Computed values

| compound | space group | system | functional | heat of solution of Pr [eV] | heat of solution of Pr at saturation [eV] | change of volume by one atom of Pr [Å³] |
|---|---|---|---|---|---|---|
| Zr₂MgN | R3̄m, #166 | dilute limit of Pr doping | r²SCAN | 0.62 | 1.42 | 4.1 |
| Hf₃ScN | Pmn2₁, #31 | dilute limit of Pr doping | r²SCAN | 1.25 | 1.25 | 8.6 |
| TaHf₄N₄ | I4/m, #87 | dilute limit of Pr doping | r²SCAN | 1.61 | 1.72 | 9.5 |